At the r2SCAN+rVV10 level, a tetragonal NbRu(110)/TiO2(101) (I4_1/amd) junction (remark: this method failed a lab check: work of separation) shows an ideal work of separation of 2.34 J m-2.
At the r2SCAN+rVV10 with HSE06 band edges level, Fm-3m K2Pt(110) on Ia-3 Gd2O3(110) (remark: 4f levels left out) shows a valence band step from the substrate to the film of 2.01 eV and a conduction band step from the substrate to the film of -1.55 eV.
According to r2SCAN+rVV10, a cubic La2Hf2O7(110)/cubic LaP(100) junction has an ideal work of separation of 0.65 J m-2, a shortest film–substrate distance of 2.31 Å and an interface dipole potential step ΔV of -0.34 eV.
At the r2SCAN+rVV10 with HSE06 band edges level, a body-centered cubic Nb(100)/B1 MgO(100) Schottky contact (remark: this method failed a lab check: a barrier's change between two metals on one substrate) shows a Schottky barrier height for electrons of 2.05 eV and a Schottky barrier height for holes of 4.64 eV.
According to r2SCAN+rVV10, a hexagonal Zr5Si3(10-10)/cubic La2Hf2O7(110) junction (remark: this method failed a lab check: work of separation) has an ideal work of separation of 1.53 J m-2.
According to r2SCAN+rVV10, an orthorhombic Ba2ZnBi2(110)/tetragonal GeO2(110) junction has an ideal work of separation of 1.12 J m-2, a shortest film–substrate distance of 2.52 Å and an interface dipole potential step ΔV of -3.67 eV.
According to r2SCAN+rVV10, a hexagonal NbN(10-10)/monoclinic Ga2O3(100) junction (remark: this method failed a lab check: work of separation) has an ideal work of separation of 2.27 J m-2.
According to r2SCAN+rVV10, a monoclinic Ta2Se3(10-1)/t-HfO2(100) junction (remark: this method failed a lab check: work of separation) has an ideal work of separation of 0.72 J m-2.
According to r2SCAN+rVV10 with HSE06 band edges, monolayer MoS2 contacted by RuAl(110) (remark: this method failed a lab check: a barrier's change between two contacts, against spectra) has a Schottky barrier height for electrons of 0.805 eV and a Schottky barrier height for holes of 1.273 eV.
According to r2SCAN+rVV10, a cubic LaNi2(110)/rhombohedral BaTiO3(11-20) junction has a shortest film–substrate distance of 1.90 Å and an interface dipole potential step ΔV of -0.97 eV.
According to r²SCAN, a TiGe2 contact on GaN(0001) has an interfacial energy of 1.26 J m-2.
At the r2SCAN+rVV10 with HSE06 band edges level, the tetragonal PtS(101)/monoclinic HfS3(001) heterojunction shows a valence band step from the substrate to the film of 1.41 eV and a conduction band step from the substrate to the film of 1.04 eV.
According to r2SCAN+rVV10, F-43m BeTe(110) on P-4m2 AlGaAs2(100) [zincblende (110)] (remark: not checked against measurements) has a valence band step from the substrate to the film of 0.01 eV and a conduction band step from the substrate to the film of 0.67 eV.
According to r2SCAN with HSE06 band edges, a ZrC contact on AlGaN2(000-1) (remark: this method failed its lab check) has a Schottky barrier height for electrons of 0.22 eV and a Schottky barrier height for holes of 3.96 eV.
According to r2SCAN+rVV10, a fcc Cu(110)/orthorhombic Ta3I7(001) junction (remark: this method failed a lab check: work of separation) has an ideal work of separation of 0.52 J m-2.
At the r2SCAN+rVV10 level, the Ta(110)/ScN(001) (rock salt structure) interface shows an interfacial spacing d of 1.56 Å.